DFT results

amorphous Zr52W48
functional: r2SCAN
remark: a learned potential made the glass
density ρ: 11.377 g/cm3
mean number of nearest neighbours: 12.593
average bond distance: 3.059 Å
energy of formation from the elements: 0.232 eV atom⁻¹

amorphous (Al2O3)0.246(BaO)0.435(La2O3)0.203(SiO2)0.116
functional: r2SCAN+rVV10
remark: a learned potential made the glass
density ρ: 4.87 g/cm3

amorphous Al0.76Si0.24O1.178N0.295
functional: r2SCAN+rVV10
remark: a learned potential made the glass
density ρ: 3.022 g/cm3
elastic modulus: 158.960 GPa
mean cationic coordination number ⟨CN⟩: 4.376
average bond distance: 1.797 Å
energy of formation from the elements: -2.746 eV atom⁻¹

amorphous (SnO2)0.611(Ga2O3)0.201(In2O3)0.188
functional: r2SCAN+rVV10
remark: a learned potential made the glass
density ρ: 6.409 g/cm3
elastic modulus: 124.098 GPa
mean cationic coordination number ⟨CN⟩: 5.509
average bond distance: 2.054 Å
energy of formation from the elements: -1.828 eV atom⁻¹